Simulation summary

HISS+SOC gives the (010) surface of AcLaS4 in Cm (7.7 Å film) a conduction band minimum below the vacuum level of 2.28 eV.

LDA predicts that a (100) slab of YCu2Si2 (approximately 8 Å thick, with Au on the outermost Cu sites) has a computed band gap of 0.00 eV.